Within LDA, Zn2SeTe in R3m is found to have a softest optical mode frequency at q = 0 (negative if unstable) of 43.28 1/cm.